Simulation summary

tetragonal MnPt$_7$Ge$_2$ [I4/mmm], (100)-oriented surface, 3.9 Å film / DFT (PBEsol) / surface formation energy 1.89 J m-2
tetragonal La$_2$Ag$_4$ZnGa$_3$ [P$\bar{4}$m2], neutral Zn on the Ag site (site 2 of 3), 30-atom cell / r2SCAN meta-GGA / density of electronic states g(E) within roughly 0.4 eV on either side of the Fermi level 0.582 states/eV per atom
Zn3V2O8 [Cmce] / optB88-vdW (remark: doubtful: it includes the strain energy of another functional's geometry) / E$_{form}$ -2.26 eV/atom
V$_2$GaC MAX phase / DFT (PBEsol) / density of electronic states g(E) within roughly 0.4 eV on either side of the Fermi level 0.561 states/eV per atom
Ti2Pd3Te8Se2 [P3m1], neutral Te vacancy (site 8 of 8), 45-atom cell / HSE06+D3(BJ) / density of electronic states g(E) within roughly 0.4 eV on either side of the Fermi level 0.436 states/eV per atom
cubic MgLa$_2$Zn [Fm$\bar{3}$m], neutral Mg on the La site, 32-atom cell, from the pure elements / DFT (PBEsol) / E$_f$ 0.57 eV
orthorhombic CdAlInO$_4$ [Imma] / PBEsol+D3 (remark: doubtful: it includes the strain energy of another functional's geometry) / E$_{form}$ -2.04 eV/atom
monoclinic TiPt$_4$Ni$_3$Si$_8$ [Pm], Pt-site Ru (site 2 of 4), 1 in 8 / PET-OMat-S (machine-learned potential) / substitutional energy 0.20 eV